Simulation summary

formula	symmetry	system	functional	work function [eV]
orthorhombic Ge1 Lu3 S2	Immm, No. 71	(001) slab	DFT (r2SCAN)	2.4
cubic Ga1 Li2 Na1	Fm3̄m, No. 225	(111) slab	DFT (r2SCAN)	2.5
Gd2FeOsB4	P21/m	(101) surface	DFT (r2SCAN)	2.7
orthorhombic B1 Pd2	Pnnm, No. 58	(120) slab	DFT (r2SCAN)	5.0
tetragonal As2 Be1 Si2 Zr2	P4̄m2, No. 115	(111) slab	DFT-PBEsol	4.1
ScTaB4	P6/mmm	(10-12) surface	DFT (r2SCAN)	4.1
trigonal I6 Sb2 Sc6 Te1	P3̄m1, No. 164	(0001) slab	DFT (r2SCAN)	3.8
rhombohedral Be2 C4 Hf3	R3̄m, No. 166	(0001) slab	DFT (r2SCAN)	4.0
rhombohedral Na1 S2 Th1	R3̄m, No. 166	(101̄7) slab	r2SCAN+rVV10	2.6
SrCaIn4Sb2As2	P21/m	(110) surface	r2SCAN+rVV10	3.7
Ta2ZnGa5	P-4m2	(111) surface	DFT (r2SCAN)	4.4
tetragonal Al5 Ga1 Sc2	P4/mmm, No. 123	(113) slab	DFT (r2SCAN)	4.1